Ru₂O₃F₃ (R3̄, #148) by r²SCAN → mean Bader basin volume (Ru) 10.6 Å³, mean Bader basin volume (O) 13.1 Å³, mean Bader basin volume (F) 12.9 Å³
TlBa2LaSe4 (P2/m) by r²SCAN+rVV10 → mean Bader basin volume (Tl) 30.8 Å³, mean Bader basin volume (Ba) 28.2 Å³, mean Bader basin volume (La) 23.4 Å³, mean Bader basin volume (Se) 39.2 Å³
AgAu₅ (Cm, #8) by r²SCAN → mean Bader basin volume (Ag) 15.5 Å³, mean Bader basin volume (Au) 17.9 Å³
Ca₂Cu₃Zn₂ (C2/m, #12) by r²SCAN → mean Bader basin volume (Ca) 15.1 Å³, mean Bader basin volume (Cu) 20.4 Å³, mean Bader basin volume (Zn) 19.6 Å³
La₅Pt₂In₄ (Pbam, #55) by r²SCAN → mean Bader basin volume (La) 24.1 Å³, mean Bader basin volume (Pt) 28.4 Å³, mean Bader basin volume (In) 32.5 Å³
Li₄FeO₄ (P1̄, #2) by r²SCAN+U → mean Bader basin volume (Li) 3.1 Å³, mean Bader basin volume (Fe) 8.9 Å³, mean Bader basin volume (O) 16.7 Å³
Sr2MnNbO6 (I4/m) by r²SCAN+U → mean Bader basin volume (Sr) 15.8 Å³, mean Bader basin volume (Mn) 7.7 Å³, mean Bader basin volume (Nb) 8.7 Å³, mean Bader basin volume (O) 12.8 Å³
BaPb₃O₄ (P6̄2c, #190) by r²SCAN → mean Bader basin volume (Ba) 25.3 Å³, mean Bader basin volume (Pb) 27.8 Å³, mean Bader basin volume (O) 14.8 Å³
LaY₃Ru (Cm, #8) by r²SCAN → mean Bader basin volume (La) 31.0 Å³, mean Bader basin volume (Y) 26.6 Å³, mean Bader basin volume (Ru) 36.3 Å³
Sr₆Pd₂In (Immm, #71) by r²SCAN → mean Bader basin volume (Sr) 26.7 Å³, mean Bader basin volume (Pd) 42.7 Å³, mean Bader basin volume (In) 64.6 Å³
Rb₂MgSnSe₄ (I4̄2m, #121) by r²SCAN+rVV10 → mean Bader basin volume (Rb) 25.6 Å³, mean Bader basin volume (Mg) 7.1 Å³, mean Bader basin volume (Sn) 20.5 Å³, mean Bader basin volume (Se) 39.2 Å³
Y₂GaSi₂ (Immm, #71) by r²SCAN → mean Bader basin volume (Y) 16.2 Å³, mean Bader basin volume (Ga) 21.6 Å³, mean Bader basin volume (Si) 24.2 Å³
Cs2KMoF6 (Fm-3m) by r²SCAN+U → mean Bader basin volume (Cs) 34.9 Å³, mean Bader basin volume (K) 17.8 Å³, mean Bader basin volume (Mo) 12.4 Å³, mean Bader basin volume (F) 16.0 Å³
Ba₄SnP (C2/c, #15) by r²SCAN → mean Bader basin volume (Ba) 41.1 Å³, mean Bader basin volume (Sn) 73.3 Å³, mean Bader basin volume (P) 46.4 Å³
Y₃BiSb₂ (P3̄m1, #164) by r²SCAN+rVV10 → mean Bader basin volume (Y) 17.0 Å³, mean Bader basin volume (Bi) 43.9 Å³, mean Bader basin volume (Sb) 42.7 Å³
YCuTe₂ (Pnma, #62) by r²SCAN+rVV10 → mean Bader basin volume (Y) 16.1 Å³, mean Bader basin volume (Cu) 16.3 Å³, mean Bader basin volume (Te) 39.6 Å³
Ta4GaC2 (Cmcm) by r²SCAN → mean Bader basin volume (Ta) 13.7 Å³, mean Bader basin volume (Ga) 17.7 Å³, mean Bader basin volume (C) 11.6 Å³
RbPH₂Cl₈ (P1̄, #2) by r²SCAN+rVV10 → mean Bader basin volume (Rb) 27.3 Å³, mean Bader basin volume (P) 7.0 Å³, mean Bader basin volume (H) 3.7 Å³, mean Bader basin volume (Cl) 28.9 Å³
Au₆SnSb (I4/mmm, #139) by r²SCAN → mean Bader basin volume (Au) 19.9 Å³, mean Bader basin volume (Sn) 17.5 Å³, mean Bader basin volume (Sb) 19.5 Å³
Cd₂SbBr (I4̄2d, #122) by r²SCAN+rVV10 → mean Bader basin volume (Cd) 27.1 Å³, mean Bader basin volume (Sb) 43.0 Å³, mean Bader basin volume (Br) 39.2 Å³
Th₂CH (P3m1, #156) by r²SCAN → mean Bader basin volume (Th) 26.3 Å³, mean Bader basin volume (C) 16.5 Å³, mean Bader basin volume (H) 8.3 Å³
NpIn₇ (Fm3̄m, #225) by r²SCAN → mean Bader basin volume (Np) 24.7 Å³, mean Bader basin volume (In) 26.1 Å³
Tl₂AgNbSe₄ (Fddd, #70) by r²SCAN+rVV10 → mean Bader basin volume (Tl) 31.8 Å³, mean Bader basin volume (Ag) 22.1 Å³, mean Bader basin volume (Nb) 14.8 Å³, mean Bader basin volume (Se) 32.9 Å³
Hf₉In₂Ga (P4/mmm, #123) by r²SCAN → mean Bader basin volume (Hf) 19.6 Å³, mean Bader basin volume (In) 26.0 Å³, mean Bader basin volume (Ga) 23.0 Å³
Rb₂Ni₂PtSe₄ (Fmmm, #69) by r²SCAN+rVV10 → mean Bader basin volume (Rb) 27.1 Å³, mean Bader basin volume (Ni) 14.5 Å³, mean Bader basin volume (Pt) 23.2 Å³, mean Bader basin volume (Se) 28.8 Å³
Sr2FeTaO6 (Fm-3m) by r²SCAN+U → mean Bader basin volume (Sr) 16.1 Å³, mean Bader basin volume (Fe) 7.2 Å³, mean Bader basin volume (Ta) 8.7 Å³, mean Bader basin volume (O) 13.0 Å³
RhIrP (F4̄3m, #216) by r²SCAN → mean Bader basin volume (Rh) 14.4 Å³, mean Bader basin volume (Ir) 16.9 Å³, mean Bader basin volume (P) 10.8 Å³
SrMg₂ZnIn₄ (R3̄m, #166) by r²SCAN → mean Bader basin volume (Sr) 21.9 Å³, mean Bader basin volume (Mg) 9.4 Å³, mean Bader basin volume (Zn) 18.9 Å³, mean Bader basin volume (In) 36.2 Å³
K₂Mg₂S₃ (C2/c, #15) by r²SCAN+rVV10 → mean Bader basin volume (K) 21.5 Å³, mean Bader basin volume (Mg) 6.4 Å³, mean Bader basin volume (S) 40.3 Å³
Na3Pb2US6 (C2/m) by r²SCAN → mean Bader basin volume (Na) 9.8 Å³, mean Bader basin volume (Pb) 24.4 Å³, mean Bader basin volume (U) 18.6 Å³, mean Bader basin volume (S) 32.6 Å³
NaW2O5(AsO4) (P212121) by r²SCAN → mean Bader basin volume (Na) 9.5 Å³, mean Bader basin volume (W) 8.9 Å³, mean Bader basin volume (As) 7.5 Å³, mean Bader basin volume (O) 15.5 Å³
La₄PNTe₂ (P2/m, #10) by r²SCAN+rVV10 → mean Bader basin volume (La) 23.1 Å³, mean Bader basin volume (P) 30.9 Å³, mean Bader basin volume (N) 19.9 Å³, mean Bader basin volume (Te) 40.0 Å³